Calculated properties

At the r2SCAN+rVV10 level, Bi$_4$SnTe$_7$ (space group P$\bar{3}$m1) shows a theoretical E$_g$ of 0.66 eV.
According to HSE06+D3, Si$_3$H$_2$S (space group P2$_1$/m) has a theoretical E$_g$ of 1.73 eV.
According to GGA-PBEsol, Mg$_2$NiPd (space group Fm$\bar{3}$m) has a theoretical E$_g$ of 0.00 eV.
According to HSE06, SrTlSb (space group Pnma) has a theoretical E$_g$ of 0.00 eV.
According to G0W0 with spin-orbit coupling, Pb2(CO3)I2 (space group P4/mbm) has a theoretical E$_g$ of 2.84 eV.
According to r²SCAN, RaAu (space group P6$_3$/mmc) has a theoretical E$_g$ of 0.00 eV.
According to r2SCAN+rVV10, Tl$_2$CaSnS$_3$ (space group R3m) has a theoretical E$_g$ of 0.62 eV.
In the lab, CdSiP2 (I-42d) shows a band gap of 2.2 eV. At the GW (G0W0 from r2SCAN) level, CdSiP$_2$ (space group Pca2$_1$) (start: r²SCAN) shows a theoretical E$_g$ of 2.36 eV.